Simulation summary

1. W(110) (clean surface), reaction Hf(NMe2)4 → Hf(NMe2)3* + NMe2* (Hf(NMe2)4 = tetrakis(dimethylamido)hafnium) at a full inhibitor layer of diethyl disulfide (bound by Et2S2 → 2 C2H5S*; 2.7 per nm²), less one molecule per cell,, supercell area of 1.48 nm²: r2SCAN+rVV10 (remark: an unconfirmed saddle; the inhibitors move aside, over an unknown barrier; the reference layer relaxed to a lower form) Bader charge of the reacting W atom at the transition state 0.38 e, Bader charge of the reacting Hf atom at the transition state 2.25 e, Bader charge of the reacting N atom at the transition state -1.19 e
2. adsorbate-free amorphous Al2O3, HfCl4 adsorbed on a full inhibitor layer of aniline (bound by aniline → C6H6N* + H*; 2.7 per nm²), less one molecule per cell,, supercell area of 1.11 nm²: transition-state theory on optB88-vdW//r2SCAN+rVV10 (remark: not checked against measurements; one patch of a glass that a learned potential made; with estimated vibrations) Arrhenius activation energy of molecular desorption (250 °C) 1.80 eV, log10 of the rate constant of molecular desorption in s⁻¹ (150 °C) -3.4, log10 of the rate constant of molecular desorption in s⁻¹ (250 °C) 0.7, log10 of the rate constant of molecular desorption in s⁻¹ (350 °C) 3.5
3. non-crystalline HfO2 with 6.7 surface OH groups per square nanometer, reaction O-[C6H15Si]* + HfCl4 → O-HfCl3* + [C6H15Si]Cl at a full inhibitor layer of butyl(dimethylamino)dimethylsilane (bound by SiMe2(nBu)(NMe2) + H* → SiC6H15* + C2H7N; 2.5 per nm²), A = 1.19 nm², P = 10 Pa: transition-state theory on ωB97M-V//r2SCAN+rVV10 (remark: not checked against measurements; one patch of a glass that a learned potential made; with estimated vibrations) log10 of the rate constant of the reaction from the adsorbed state in s⁻¹ (250 °C) -6.7
4. amorphous SiO2 with 4.1 OH per nm², reaction O-H* + Co(iPr-amd)2 → O-Co(iPr-amd)* + HiPr-amd (Co(iPr-amd)2 = bis(N,N'-diisopropylacetamidinato)cobalt), 1.45 nm² cell: r2SCAN+rVV10 (remark: not checked against measurements; its electronic state is in doubt; one patch of a glass that a learned potential made; the slab has a lower form) reaction energy (from the separated reactants to the separated products) -0.10 eV
5. bare Ru(0001), reaction Hf(NMe2)4 → C8H23HfN4* + H* (by C-H scission; Hf(NMe2)4 = tetrakis(dimethylamido)hafnium) at a full inhibitor layer of butyl(dimethylamino)dimethylsilane (bound by SiMe2(nBu)(NMe2) → SiC8H20N* + ½ H2; 1.9 per nm²), less one molecule per cell,, 1.57 nm² cell, gas at 10 Pa: transition-state theory on rev-vdW-DF2//r2SCAN+rVV10 (remark: not checked against measurements; a higher saddle may lie on the way; an unconfirmed saddle; no path to this product was searched; the inhibitors move aside, over an unknown barrier; with estimated vibrations) log10 of the reverse rate constant in s⁻¹ (250 °C) 6.1
6. clean (100)-oriented TiN surface, reaction Mn(iPr-amd)2 → Mn(iPr-amd)* + iPr-amd* (Mn(iPr-amd)2 = bis(N,N'-diisopropylacetamidinato)manganese) at a full inhibitor layer of aniline (bound by aniline → C6H6N* + ½ H2; 4.5 per nm²), less one molecule per cell,, A = 1.78 nm², P = 10 Pa: transition-state theory on rev-vdW-DF2//r2SCAN+rVV10 (remark: not checked against measurements; a surface atom is drawn up, over an unknown barrier; from a constrained structure, not a true saddle; the top may be a constrained point on the way into the layer; with estimated vibrations) log10 of the rate constant of the reaction from the adsorbed state in s⁻¹ (250 °C) -36.2
7. Mo(110) (clean surface), reaction C4H10O3P* + H2 → BuPO3H2 + H* at a full inhibitor layer of butylphosphonic acid (bound by BuPO3H2 → PC4H10O3* + ½ H2; 5.9 per nm²), supercell area of 1.54 nm²: optB88-vdW//r2SCAN+rVV10 (remark: r2SCAN+rVV10 missed its lab check on layers' densities and losses; a higher saddle may lie on the way; a lower path may exist; other bonds change too) transition-state energy (relative to the separated reactants) 1.25 eV, largest barrier from a minimum on the path itself 1.42 eV
8. Cu(111) (clean surface), reaction [C4H9S]* + Co(CO)3(NO) → [C4H9S]Co(CO)2(NO)* + CO at a full inhibitor layer of butanethiol (bound by BuSH → C4H9S* + ½ H2; 6.1 per nm²), less one molecule per cell,, A = 1.48 nm², P = 10 Pa: transition-state theory on optB88-vdW//r2SCAN+rVV10 (remark: not checked against measurements; the top may be a constrained point on the way into the layer; with estimated vibrations) log10 of the net rate per site in s⁻¹, ignoring competing reactions (150 °C) -11.9, log10 of the net rate per site in s⁻¹, ignoring competing reactions (250 °C) -9.7, log10 of the net rate per site in s⁻¹, ignoring competing reactions (350 °C) -8.1
9. β-Si3N4(0001) with 6.0 Si-H/nm² and 6.0 NH/nm², reaction N-H* + RuCp2 → N-Ru(C5H5)* + CpH (RuCp2 = bis(cyclopentadienyl)ruthenium), supercell area of 1.50 nm²: rev-vdW-DF2//r2SCAN+rVV10 (remark: not checked against measurements; other bonds change too; the gaseous product is hardly bound there) reaction energy (from the separated reactants to the adsorbed products) 2.28 eV